DFT results

Q: What does v2-sregTM give for TiV₃C₂P₂ (space group P3m1, #156)?
A: The computed band gap is 0.0 eV.

Q: What does hybrid DFT (HSE06) give for K2HgSnSe4 (space group I-42m)?
A: The computed band gap is 2.4 eV.
Experimentally, K2HgSnSe4 (tetragonal) has a band gap of 2.01 eV.

Task: estimate the hybrid DFT (HSE06) result for the (100) surface of VPd5Au2 (space group I4/mmm) (7.9 Å film).
Answer: computed band gap 0.0 eV

Task: estimate the hybrid DFT (HSE06) result for NiTa2O6 (space group P42/mnm).
Answer: computed band gap 4.3 eV

Q: What does hybrid DFT (HSE06) give for the TiV₃ (100) surface (space group P4/nmm, #129) (7.5 Å film)?
A: The computed band gap is 0.0 eV.

Q: What does hybrid DFT (HSE06) give for Tl2CdSe2 (space group Pbam)?
A: The computed band gap is 1.3 eV.

Task: estimate the hybrid DFT (HSE06) result for Y₂Cu₂Ga (space group Cmmm, #65).
Answer: computed band gap 0.0 eV

Q: What does HISS give for the Rb₂PdN₂O₄Cl₂ (001) surface (space group Cmce, #64) (11.6 Å film)?
A: The computed band gap is 4.6 eV.